Computed values

- Mg4CdHgZn2Se8 [Pm, No. 6]: HSE06 density 4.646 g/cm³, mean distance to the nearest neighbour 2.547 Å, lattice constant a 7.262 Å, lattice constant b 4.195 Å, lattice constant c 13.97 Å, β of the conventional cell 99.99 °
- Ca2IrGaO6 (calcium iridium gallium oxide) [C2/m, No. 12]: r²SCAN density 6.401 g/cm³, mean distance to the nearest neighbour 2.036 Å, lattice constant a 9.396 Å, lattice constant b 5.422 Å, lattice constant c 5.485 Å, β of the conventional cell 125.6 °
- Au7Cd2Ga2 [C2/m]: PBEsol density 14.49 g/cm³, mean distance to the nearest neighbour 2.719 Å, lattice constant a 9.958 Å, lattice constant b 9.397 Å, lattice constant c 4.872 Å, β of the conventional cell 118.8 °
- intermetallic Co4NiPd3 [P-6m2, No. 187]: PBEsol density 10.46 g/cm³, mean distance to the nearest neighbour 2.521 Å, lattice constant a 5.206 Å, lattice constant c 4.149 Å, mean distance from Ni to its 12 nearest neighbours 2.560 Å, mean distance from Pd to its 12 nearest neighbours 2.590 Å
- AgTeCl5F [I4mm]: r²SCAN density 2.978 g/cm³, mean distance to the nearest neighbour 2.332 Å, lattice constant a 7.159 Å, lattice constant c 9.395 Å, mean distance from Cl to its nearest neighbour 2.461 Å
- Cd8Mg2SeSTe8 [P1]: HSE06 density 5.216 g/cm³, mean distance to the nearest neighbour 2.718 Å, lattice constant a 7.869 Å, lattice constant b 9.102 Å, lattice constant c 10.13 Å, mean distance from S to its 4 nearest neighbours 2.572 Å
- MnNiSe3 (manganese nickel selenide) [R-3, No. 148]: PBEsol (remark: not the ground state) density 6.853 g/cm³, mean distance to the nearest neighbour 2.392 Å, lattice constant a 6.159 Å, lattice constant c 15.52 Å, mean distance from Ni to its 6 nearest neighbours 2.429 Å, mean distance from Mn to its 6 nearest neighbours 2.418 Å
- Y2Ni8InSnAl4 [C2/m, No. 12]: PBEsol density 6.740 g/cm³, mean distance to the nearest neighbour 2.487 Å, lattice constant a 17.14 Å, β of the conventional cell 97.73 °, mean distance from Sn to its 8 nearest neighbours 2.637 Å, mean distance from In to its 8 nearest neighbours 2.656 Å